DFT results

Crystal; Space group; System; Method; Result
Li; -; (110) film, about 10 Å thick, with Ag for the outermost Li; PBEsol; density of states within about 0.2 eV of the Fermi level 0.323 states/eV per atom
Nb (columbium); -; film with its surfaces parallel to the (110) planes, approx. thickness 12 Å, Fe instead of the outermost Nb; PBE; "density of states within about 0.2 eV of the Fermi level 1.435 states/eV per atom; spin polarisation near the Fermi level -30.15 %; largest spin moment on one atom 2.455 μB"
PtPd3Te4; -; film with its surfaces parallel to the (10-10) planes, ≈7-Å-thick layer; LDA; density of states within about 0.2 eV of the Fermi level 0.493 states/eV per atom
Hf3Sc; -; film with its surfaces parallel to the (0001) planes, approx. thickness 10 Å, Cd instead of the outermost Hf; PBE; density of states within about 0.2 eV of the Fermi level 0.982 states/eV per atom
NbSe2 (niobium(IV) selenide); P63/mmc; ultrathin sheet, 5 ML; PBE; density of states within about 0.2 eV of the Fermi level 0.868 states/eV per atom
NiCoGeSi; P21/m; (0 0 1) surface plane, d_slab = 11.7 Å; r2SCAN; density of states within about 0.2 eV of the Fermi level 0.431 states/eV per atom
Ga3PAsSb; P3m1; -; PBEsol; density of states within about 0.2 eV of the Fermi level 0.032 states/eV per atom
RhCo; P63/mmc; (10-10) surface, 4.6 Å film; PBE; "density of states within about 0.2 eV of the Fermi level 1.363 states/eV per atom; spin polarisation near the Fermi level -30.54 %; largest spin moment on one atom 1.927 μB"
AlPt3; I4/mcm; (1 0 1) surface plane, d_slab = 8.9 Å; PW91; density of states within about 0.2 eV of the Fermi level 0.864 states/eV per atom
Ta2HfC3; Immm; (0 1 0) surface plane, d_slab = 4.5 Å; r2SCAN; density of states within about 0.2 eV of the Fermi level 0.384 states/eV per atom
In2Au; P4/nmm; -; r2SCAN+rVV10; density of states within about 0.2 eV of the Fermi level 0.379 states/eV per atom
FeTi; -; film with its surfaces parallel to the (110) planes, approx. thickness 12 Å, Ru instead of the outermost Fe; LDA; density of states within about 0.2 eV of the Fermi level 0.649 states/eV per atom
TaNbCS; Imm2; (010) surface, 7.9 Å film; PBEsol; density of states within about 0.2 eV of the Fermi level 0.602 states/eV per atom
Zn3Li; P63/mmc; (0001) surface plane, d_slab = 6.6 Å; LDA; density of states within about 0.2 eV of the Fermi level 0.376 states/eV per atom
TaTiSiGe; Pmmn; -; PBEsol; density of states within about 0.2 eV of the Fermi level 0.463 states/eV per atom
GaSb (gallium(III) antimonide); I-4m2; (1 0 0) surface plane, d_slab = 16.6 Å; r2SCAN; density of states within about 0.2 eV of the Fermi level 0.401 states/eV per atom